Formula	Symmetry	Case	Functional	Remark	Result
gaseous BMe(OH)2	-	name: dihydroxy(methyl)borane	G0W0@ωB97X-D3(BJ)//ωB97X-D3(BJ)	not checked against measurements	binding energy of occupied level 10 (counted from the highest, with levels of like energy grouped) 23.0 eV; binding energy of occupied level 11 (counted from the highest, with levels of like energy grouped) 31.7 eV; binding energy of occupied level 12 (counted from the highest, with levels of like energy grouped) 32.6 eV
the aqueous cleavage of the Si-Si bond of SiH(SiH3)2-SiH3 (a cluster model of silicon) by F⁻	-	no further explicit waters, etchant at 1 mol/L, associative path	ωB97M-V/C-PCM//B3LYP-D4	this method missed its lab check; the change with temperature is unreliable; rough, as its top isn't a saddle; with so few waters the barrier may be far off	log10 of the Eyring rate per bond in s⁻¹ (80 °C, 1 mol/L of etchant) 3.3
polar orthorhombic Hf0.5Zr0.5O2 (space group Pca2_1) with 3.12% of the cations replaced by Sc and 3.12% by P	-	zero stress, single Hf15Zr15ScPO64 SQS, homogeneous polarization switching via the tetragonal phase	HSE06 on r2SCAN+rVV10 geometries	the tetragonal structure is distorted	calculated band gap (at the transition state) 5.4 eV
wurtzite gallium mononitride	-	Ta in an interstitial position (Ta_i), total magnetic moment 0 μB for q = +3 and 1 μB for q = +2	DD-r2SCAN	the same atoms are lower as another defect; such barriers missed their lab check, and real ones can be far lower	Marcus capture barrier (electron capture at charge +3) 0.15 eV
dissociative electron attachment to gas-phase Cr(C6H6)(CO)2 producing Cr(CO)2⁻ and C6H6	-	-	ωB97M-V//ωB97X-D3(BJ)	not checked against measurements; a ground state's spin is unsure; spin-contaminated	thermochemical threshold energy at 0 K 1.27 eV
HI on Mo3Si(110) with Si termination and an I precoverage of 6.7 per nm²	-	simulation cell of 1.35 nm² in the surface plane	rev-vdW-DF2	-	net Bader charge on the adsorbate -0.05 e; work function change on adsorption 0.20 eV; highest harmonic wavenumber of the adsorbate 1880 cm-1
ZrSiO4	I41/amd	Mg on Si's site	r2SCAN with HSE06 band edges + a polaron self-interaction correction	-	zero phonon line (electron capture at charge -1) 4.75 eV; relaxation energy (electron capture at charge -1) 1.30 eV; mean phonon energy (electron capture at charge -1) 59 meV; lower bound on the Huang Rhys factor (electron capture at charge -1) 22.0; classical barrier to nonradiative capture (electron capture at charge -1) 2.30 eV; emission width at 300 K (electron capture at charge -1) 0.72 eV
cobalt disilicide	Fm-3m, no. 225	(111) cleavage with F replacing Si atoms at the fracture plane, fluorite-type structure, 2.05 F per nm² (1 per 4 primitive surface cells), charge-neutral cell, cleaved between atomic planes 1.53 Å apart, Si-terminated on both sides, F on the relaxed surface after cleavage	r²SCAN	-	work function (of the face with F) 5.1 eV
solid Hf(C8H16NO)4 (C8H16NO has SMILES CC(C)N=C([O-])C(C)(C)C)	-	molecular crystal, space group Cc, 2 formula units per primitive cell, hypothetical packing copied from the Zr analogue	PBE0-D4//rev-vdW-DF2	the same calculation in rev-vdW-DF2 missed its lab check on differences between like compounds	static sublimation energy (no vibrations) 127.4 kJ/mol; sublimation enthalpy at 298 K 123.9 kJ/mol; D4 dispersion part of the static sublimation energy 157.3 kJ/mol
atomic fluorine occupying a subsurface interstice of aluminum/cobalt-terminated CoAl(110)	-	most favorable subsurface site in the top 2.15 Å for the most weakly adsorbed atom at a coverage of 4.4 F atoms per nm² (3 per supercell), the rest left on the surface	RPBE on rescaled rev-vdW-DF2 geometries	the same calculation in rev-vdW-DF2 missed its lab check on pure metals	energy relative to F on the surface 4.50 eV
monoclinic gallia	-	Ti-Si pair (Ti_Ga–Si_Ga), charge +1, spin 1/2, on the Ga site with 4 O at a mean 1.84 Å and the Ga site with 6 O at a mean 2.00 Å, about Cs symmetry, nucleus: O with 2 Ga at 1.85 Å and 1 Ti at 1.96 Å, 1.96 Å from the atom with the most spin	HSE	-	net p spin on the atom (in its PAW sphere) -0.009 electrons
breaking of the Zr-O bond in a cluster model of ZrO2, Zr(OH)3-OZr(OH)3, on reaction with H3PO4 in the aqueous phase	-	1 further explicit water, [etchant] = 1 M, path with the metal binding the incoming group first	ωB97M-V/SMD//B3LYP-D4	this method missed its lab check; includes the metal's uptake of water; the metal may hold too few waters; forms with a further bridge, which can be much lower, were left out	Gibbs energy of the fourth transition state relative to the separated reactants (Zr-O breaks, 25 °C) -59.6 kJ/mol; Gibbs energy of the product complex relative to the separated reactants (25 °C) -65.6 kJ/mol
OsAl	Pm-3m, no. 221	freestanding 0.43 nm thick membrane with (111) surface orientation, made, 5-layer slab, Al-terminated on both sides	r²SCAN	magnetic here, unlike the bulk, perhaps spuriously; functionals differ widely on its moments	density of states at the Fermi level 0.904 states/(eV atom)
bixbyite indium sesquioxide	-	B atom occupying an O lattice site (B_O), 1×10²⁰ cm⁻³ defects in the +5 charge state, B displaced on relaxation into an interstitial–vacancy-like pair, without phonon–carrier scattering	HSE06 (partly with r2SCAN force constants) + T-matrix and Boltzmann transport	the same calculation in r2SCAN missed its lab check on dopants that give free carriers; the defect's scattering is probably a little low	reduction of the lattice thermal conductivity at 300 K 34 %; added thermal resistivity at 300 K 41 m K/kW
interstitial hydrogen in amorphous indium gallium zinc oxide (In:Ga:Zn = 1:1:2)	-	site average	HISS + transition-state theory with r2SCAN prefactors	a learned potential made the glass; not checked against measurements; leaves out hops that are too fast for the theory, which lowers the mean	log10 of the lowest-barrier hop's rate per second (charge +1, the proton moves to another O, at 400 °C) 7.6
hydrogen atom adsorbed on the (111) surface of molybdenum	-	15.5 H/nm² adlayer (8 per cell), weakest-bound atom in its most stable position, in the presence of the other adatoms	rev-vdW-DF2	-	height of H above the clean surface's top atoms 1.02 Å; distance from H to the nearest Mo 1.86 Å; distance from H to the nearest H 2.07 Å; distance from H to the nearest other H of the layer 2.07 Å; Bader charge of H -0.36 e